* Si, Zn at a substitutional site, neutral defect with 2 unpaired electrons: HSE06 (partly with r²SCAN force constants) + T-matrix and Boltzmann transport (remark: the same calculation in r2SCAN missed its lab check; leaves out scattering by the defect's spin or reorientation; rough, as its electronic state depends on the k-points) defect concentration n_d that lowers κ_L by 10% at room temperature 2.7e+18 per cm³, defect concentration n_d that lowers κ_L by 50% at room temperature 5.7e+19 per cm³
* gas-phase dissociative electron attachment e⁻ + Cu(acac)(C2H4) → Cu(C2H4) + acac⁻, acac: acetylacetonato: B2GP-PLYP-D3(BJ)//ωB97X-D3(BJ) (remark: not checked against measurements) thermochemical reaction threshold ΔE(0 K) 2.21 eV